First-principles data

Si substituting for Al at the RuAl(110)/Ti-terminated TiN(111) coincidence interface, preferred site, area per solute 1.64 nm², surface cell ratio 13:21, relative rotation 11.3°, residual TiN strain 1.7% / -1.2% / DFT-r2SCAN (remark: an idealized interface, with no sites tried inside the TiN) / shortest Si–Ru interatomic distance involving the solute: 2.35 angstrom / shortest Si–Ti interatomic distance involving the solute: 2.58 angstrom / shortest Si–Al interatomic distance involving the solute: 2.81 angstrom / Bader charge of the silicon solute: 0.36 e / Hirshfeld-partitioned magnetic moment of solute Si: 0.00 Bohr magnetons / site volume of the Si solute from Voronoi tessellation: 12.7 Å³
Si at the Σ7 symmetric tilt grain boundary with [0001] tilt axis and (21$\bar{3}$0) boundary plane in hcp Ru, solute at its minimum-energy site, area per solute 0.61 nm² / DFT-r2SCAN / shortest Si–Ru interatomic distance involving the solute: 2.34 angstrom / Bader charge of the silicon solute: 0.59 e / site volume of the Si solute from Voronoi tessellation: 13.3 Å³